{"formula": "I adlayer on the Si-terminated NbSi2(10-12) surface", "case": "A = 1.53 nm²", "xc": "optB88-vdW//rev-vdW-DF2", "remark": "not checked against measurements; the surface itself rearranges", "mean formation energy per adsorbate (6.5 per nm², against I2(g)) [eV]": -1.48, "mean formation energy per adsorbate (7.8 per nm², against I2(g)) [eV]": -1.26}
{"formula": "TMS-functionalized α-cristobalite SiO2(101) with 2.4 O-TMS and 2.4 OH per nm²", "case": "O atom (in C2HF3O2; bonded to C, and to Si of the surface) of reacted CF3COOH (turned into C3H4F3O2 (with CH3 from the slab, on Si)), adsorbed at a surface density of 0.61 × 10¹⁴ per cm²", "xc": "HSE06 ΔSCF on r2SCAN+rVV10 geometries", "remark": "not checked against measurements; one of several forms of this termination; other products may be lower", "core-level O 1s binding-energy shift (relative to O bonded to C in gaseous CF3COOH) [eV]": -2.39}
{"formula": "amorphous 3:1:1 indium-gallium-zinc oxide", "case": "Ga atom (bonded to 4 O; 2.93 Å from the defect) at interstitial H (charge -1; as H on metal; nearest metals In at 1.8 Å, In at 2.2 Å, Ga at 2.9 Å, In at 3.0 Å and Zn at 3.7 Å)", "xc": "r²SCAN", "remark": "not checked against measurements; a learned potential made the glass; usually not the lowest form at this charge; includes a lasting rearrangement of the glass; without the cell's charged background, about 0.2 eV higher per unit of positive charge; with the core hole its sign may differ", "initial-state Ga 1s binding-energy shift (relative to its element's mean in the defect-free film) [eV]": -0.32, "initial-state Ga 1s binding-energy shift (relative to the same atom without the defect) [eV]": -0.12}
{"formula": "freestanding HfO2 membrane with (110) faces and 3 cation layers, derived from the polar oIII polymorph (Pca2_1)", "case": "polar axis ∥ c, adsorbate-free", "xc": "r2SCAN on r2SCAN+rVV10 geometries", "remark": "not checked against measurements; it may have no barrier to the lower form; only metastable", "surface energy (mean of both faces) [J/m2]": 2.03, "energy relative to the bulk monoclinic (P21/c) phase [meV per cation]": 1602.9, "magnitude of the difference between its faces' vacuum levels [eV]": 0.02}
{"formula": "beta-gallium oxide", "case": "Ag substituting for Ga (Ag_Ga), most stable configuration of each charge state", "xc": "r²SCAN", "remark": "not checked against measurements", "relaxation volume (charge 0) [Å³]": 7.3}
{"formula": "amorphous InGaZnO4", "case": "O atom (bonded to 1 In, 1 Ga and 1 Zn; 2.70 Å from the defect) at an O vacancy holding one H (charge +1; as H on metal; the missing O was bonded to 1 In, 2 Ga and 1 Zn; nearest metals Ga at 1.8 Å, Zn at 2.1 Å, In at 2.3 Å, Ga at 2.3 Å and Ga at 3.4 Å)", "xc": "HSE06 on r2SCAN geometries", "remark": "such values missed their lab check; a learned potential made the glass; the sign means little, as η is near 1", "quadrupole coupling C_Q of ¹⁷O [MHz]": 4.31}
{"formula": "SiN adsorbed on Si-terminated TaSi2(10-12)", "xc": "rev-vdW-DF2", "shortest bond from adsorbate N to surface Si [Å]": 1.81, "shortest bond from adsorbate N to surface Ta [Å]": 2.17, "shortest bond from adsorbate Si to surface Si [Å]": 2.60, "shortest bond from adsorbate Si to surface Ta [Å]": 2.95, "N-Si bond length within the adsorbate [Å]": 1.80}
{"formula": "CH3OH adsorbed on the (110) facet of Al3Ti with Al as the terminating layer", "xc": "rev-vdW-DF2", "remark": "this method missed its lab check on binding energies", "harmonic free energy of adsorption at 10 Pa (200 °C) [eV]": 0.48, "harmonic free energy of adsorption at 10 Pa (300 °C) [eV]": 0.71, "harmonic free energy of adsorption at 10 Pa (400 °C) [eV]": 0.94}